Q: What does DFT (PBE) give for CuV2S4 (space group No. 227)?
A: The volume is 17.0 Å³ per atom.

Q: What does HSE06 hybrid DFT give for Tl3TaSe4 (space group I-43m)?
A: The calculated least direct gap is 2.68 eV.